Calculated properties

formula	method	remark	result
the reaction Al(CH3)Cl2* → AlCl2* + CH3* on Ru(0001)	r2SCAN+rVV10//rev-vdW-DF2	the same calculation in rev-vdW-DF2 missed its lab check; a bond is so stretched that an adsorbate may be little more than its pieces; no saddle, as the path falls straight to the products	barrier along the proposed path, relative to the adsorbed reactant 0.17 eV
reaction Ti(N(CH3)2)2(NH3)Cl* → Ti(N(CH3)2)2Cl* + NH3* on N/Ti-terminated TiN(100)	RPBE//rev-vdW-DF2	no saddle was found on the path	barrier along the proposed path, relative to the adsorbed reactant 0.51 eV
reaction Al(CH3O)* → Al* + CH3O* on Al-terminated Al3Ta(110)	optB88-vdW//rev-vdW-DF2	the same calculation in rev-vdW-DF2 missed its lab check; no saddle, as the path falls straight to the products	barrier along the proposed path, relative to the adsorbed reactant 0.29 eV
reaction Mo(C6H6)2* → Mo(cyclo[CCHCHCHCHCH])(C6H6)* + H* on Si-terminated tetragonal MoSi2(112)	RPBE//rev-vdW-DF2	the barrier may be too low, as DFT didn't follow the whole path; no saddle, as the path falls straight to the products; the reactant is unbound in this method, so this means little	barrier along the proposed path, relative to the adsorbed reactant 0.42 eV
SiF<sub>2</sub>CH<sub>3</sub> dissociation into CH<sub>3</sub> and SiF<sub>2</sub> on the Ni-terminated (100) surface of δ-Ni<sub>2</sub>Si (lattice axes b < a < c)	RPBE//rev-vdW-DF2	no saddle was found on the path	barrier along the proposed path, relative to the adsorbed reactant 0.56 eV
the reaction Al(C2H5)2I* → Al(C2H5)2* + I* on Al-terminated γ-TiAl(110)	rev-vdW-DF2	this method missed its lab check; no saddle was found on the path; a reactant or product has no intact minimum; further bonds break past the saddle	barrier along the proposed path, relative to the adsorbed reactant 0.00 eV; highest energy on the proposed pathway, relative to the vapor-phase reactant -1.48 eV
elementary step Mo((CH<sub>3</sub>)<sub>3</sub>CNH)(NH)* → Mo(NH)* + (CH<sub>3</sub>)<sub>3</sub>CNH* over β-Mo<sub>2</sub>N(001) with mixed Mo/N termination	RPBE//rev-vdW-DF2	no saddle was found on the path	barrier along the proposed path, relative to the adsorbed reactant 1.31 eV
reaction W(C6H6)2* → W(cyclo[CCHCHCHCHCH])(C6H6)* + H* on Si-terminated tetragonal WSi2(112)	r2SCAN+rVV10//rev-vdW-DF2	the same calculation in rev-vdW-DF2 missed its lab check; the barrier may be too low, as DFT didn't follow the whole path; the barrier may be far too high, as the path may not begin at the reactant's lowest pose; no saddle, as the path falls straight to the products	barrier along the proposed path, relative to the adsorbed reactant 0.34 eV; highest energy on the proposed pathway, relative to the vapor-phase reactant -1.08 eV
surface reaction MoO((CH<sub>3</sub>)<sub>3</sub>CN)(ads) → MoO(ads) + (CH<sub>3</sub>)<sub>3</sub>CN(ads) on Mo(110)	rev-vdW-DF2	this method missed its lab check; a ligand is bound by another atom than usual; no saddle, and the path may rise further	barrier along the proposed path, relative to the adsorbed reactant 0.39 eV
surface reaction Ir(PF<sub>3</sub>)<sub>3</sub>_ads → Ir(PF<sub>3</sub>)<sub>2</sub>_ads + PF<sub>3</sub>_ads over Ir(111)	RPBE//rev-vdW-DF2	no saddle, as the path falls straight to the products	barrier along the proposed path, relative to the adsorbed reactant 0.19 eV
elementary step SiI<sub>2</sub>* + * → SiI* + I* on Cu(111)	optB88-vdW//rev-vdW-DF2	the same calculation in rev-vdW-DF2 missed its lab check; no saddle was found on the path	barrier along the proposed path, relative to the adsorbed reactant 0.00 eV; highest energy on the proposed pathway, relative to the vapor-phase reactant -2.24 eV
Al(CH<sub>3</sub>)* dissociation into Al* and CH<sub>3</sub>* on W(110)	r2SCAN+rVV10//rev-vdW-DF2	the same calculation in rev-vdW-DF2 missed its lab check; no saddle, as the path falls straight to the products	barrier along the proposed path, relative to the adsorbed reactant 0.68 eV
surface decomposition of CH<sub>3</sub>N(CH<sub>3</sub>)CHCH(CH<sub>3</sub>)O* to CH<sub>3</sub>N(CH<sub>2</sub>)CHCH(CH<sub>3</sub>)O* + H* on the Si termination of NiSi<sub>2</sub>(111)	rev-vdW-DF2	this method missed its lab check; no saddle was found on the path	barrier along the proposed path, relative to the adsorbed reactant 0.82 eV
SiH<sub>2</sub>CH<sub>2</sub>CHCH<sub>2</sub>* → CH<sub>2</sub>CHCH<sub>2</sub>* + SiH<sub>2</sub>* on Si-terminated RhSi(011) (MnP type, lattice parameters b < a < c)	r2SCAN+rVV10//rev-vdW-DF2	the same calculation in rev-vdW-DF2 missed its lab check; no saddle, as the path falls straight to the products	barrier along the proposed path, relative to the adsorbed reactant 0.49 eV
CHOH* dissociation to COH* + H* on the CoAl(110) surface exposing both Al and Co	r2SCAN+rVV10//rev-vdW-DF2	the same calculation in rev-vdW-DF2 missed its lab check; no saddle, as the path falls straight to the products; the slab's lower magnetic state isn't used; the top lies below the separated reactants or products	barrier along the proposed path, relative to the adsorbed reactant -0.25 eV
the reaction Co(CO)(NO)* → Co(NO)* + CO* on Si-terminated CoSi2(111)	optB88-vdW//rev-vdW-DF2	the same calculation in rev-vdW-DF2 missed its lab check; no saddle, as the path falls straight to the products	barrier along the proposed path, relative to the adsorbed reactant 0.81 eV